First-principles data

Task: estimate the r²SCAN result for CuPt2W (Cmmm).
Answer: a-axis length 3.925 Å, lattice parameter b 3.930 Å, lattice constant c 7.453 Å, crystal density 18.42 g/cc, mean nearest-neighbour distance 2.690 Å and average distance between Cu and its 12 nearest neighbours 2.709 Å

Q: What does r²SCAN give for BaAsF (Cmcm) (+1% biaxial strain in the (001) plane)?
A: The a-axis length is 4.557 Å, the lattice parameter b is 14.89 Å, the lattice constant c is 4.316 Å, the crystal density is 5.244 g/cc, the mean nearest-neighbour distance is 2.600 Å and the shortest center-to-vertex distance in the F coordination polyhedron is 2.657 Å.

Q: What does r²SCAN give for Co2CaSi2N (I4/mmm)?
A: The a-axis length is 3.715 Å, the lattice constant c is 11.74 Å, the crystal density is 4.676 g/cc and the mean nearest-neighbour distance is 2.040 Å.

Task: estimate the r²SCAN result for SiCN2 (Pmn2_1) (under biaxial strain of +3% in the (001) plane).
Answer: a-axis length 2.712 Å, lattice parameter b 4.561 Å, lattice constant c 5.973 Å, crystal density 3.061 g/cc, mean nearest-neighbour distance 1.553 Å and shortest center-to-vertex distance in the C coordination polyhedron 1.461 Å